Simulation summary

According to GGA-PBEsol, wurtzite-structure AlN containing 4.17 at.% boron and 4.17 at.% lanthanum relative to total cations (no applied stress, one quasirandom Al$_{44}$B$_2$La$_2$N$_{48}$ supercell, single-domain homogeneous reversal by way of the h-BN-type structure) (remark: the same calculation in r2SCAN+rVV10 missed its lab check; real films switch at far lower fields) has an E$_c$,int from the path's maximum slope, forward direction of 31.0 MV/cm and an ideal coercive field from the steepest point of the switching energy profile, backward of 33.0 MV/cm.